[DFT-PBEsol] orthorhombic Pt₅Cr [Cmmm]: near-Fermi-level density of states (DOS, window half-width ≈ 0.2 eV) = 1.353 states/eV per atom, spin polarization around the Fermi energy = 39.71 %, Voigt–Reuss–Hill shear modulus = 98.88 GPa, VRH-averaged elastic modulus E = 264.1 GPa, maximum spin magnetic moment on a single atom = 2.459 μB, Poisson's ratio νH in the Hill approximation = 0.335
[vdW-DF-cx] AuHf [P4/nmm], neutral O interstitial, 32-atom cell: near-Fermi-level density of states (DOS, window half-width ≈ 0.4 eV) = 0.466 states/eV per atom
[PET-MAD-S 1.6 (machine-learned potential)] monoclinic Al₅SiAs₂Sb₄ [Cm], long dopant–dopant distance: pair interaction energy (negative = attractive) = 0.262 eV
[r²SCAN+rVV10] monoclinic Cr₂NbSe₂S₄ [Cm]: mass per unit volume = 4.558 g/cm³, mean nearest-neighbour distance = 2.392 angstrom, unit-cell parameter a = 12.97 angstrom, b = 3.429 angstrom, lattice parameter c = 8.270 angstrom, conventional unit-cell parameter β = 106.9 deg
[DFT-HSE06] triclinic Ga₃AlZn₄Ag₄Te₁₂ [P1]: mass per unit volume = 5.619 g/cm³, mean nearest-neighbour distance = 2.648 angstrom, unit-cell parameter a = 7.683 angstrom, b = 9.808 angstrom, lattice parameter c = 9.811 angstrom, average nearest-neighbor distance around Ga (CN = 4) = 2.654 angstrom
[DFT (LDA)] hexagonal InAgTi(112̄0) [P6₃/mmc], 7.0-Å-thick slab: electron work function = 4.76 eV
[r²SCAN+SOC] orthorhombic Ti₂Zr₂HfN₅ [Immm]: near-Fermi-level density of states (DOS, window half-width ≈ 0.2 eV) = 0.404 states/eV per atom
[DFT-r2SCAN] cubic double perovskite barium zinc tungstate, neutral vacant O site, relative to the pure elements, supercell of 30 atoms: formation enthalpy = 5.85 eV